Simulation summary

## tetragonal cesium ruthenium oxide Cs$_4$RuO$_4$ [I4/m, #87]
WC results
remark: not the ground state; doubtful: it includes the strain energy of another functional's geometry
heat of formation: -1.40 eV atom⁻¹

## tetragonal intermetallic AgCu$_3$ [P4/mmm, #123]
PBEsol results
heat of formation: 0.07 eV atom⁻¹

## orthorhombic Rb$_2$AgBr$_3$Cl [Amm2, #38]
HSE06 results
heat of formation: -1.27 eV atom⁻¹

## NdY3S6 [P21/m]
SOGGA results
remark: doubtful: it includes the strain energy of another functional's geometry
heat of formation: -2.10 eV atom⁻¹

## RuCs2F2I3Br [Fmm2, no. 42]
HSE06 results
heat of formation: -1.51 eV atom⁻¹

## tetragonal barium copper indium selenide BaCu$_2$InSe$_4$ [I$\bar{4}$2m, #121]
r²SCAN results
heat of formation: -0.86 eV atom⁻¹

## rhombohedral barium magnesium zinc germanide BaMg$_2$Zn$_2$Ge$_2$ [R$\bar{3}$m, #166]
r²SCAN results
heat of formation: -0.33 eV atom⁻¹

## TaRhCu3Ni [R3m]
r2SCAN+rVV10 results
heat of formation: -0.18 eV atom⁻¹

## In4GaAsSb4 [Imm2]
PET-MAD-S 1.6 (machine-learned potential) results
heat of formation: -0.25 eV atom⁻¹

## monoclinic rubidium iridium oxide Rb$_4$IrO$_4$ [C2/m, #12]
r²SCAN results
heat of formation: -1.35 eV atom⁻¹

## SrCa8Mg4 [I4/mmm]
PET-OMAD-S (machine-learned potential) results
heat of formation: -0.02 eV atom⁻¹

## monoclinic intermetallic ZrTi$_5$Pt$_4$Ni$_2$ [Pm, #6]
HSE06 results
remark: doubtful: it includes the strain energy of another functional's geometry
heat of formation: -0.84 eV atom⁻¹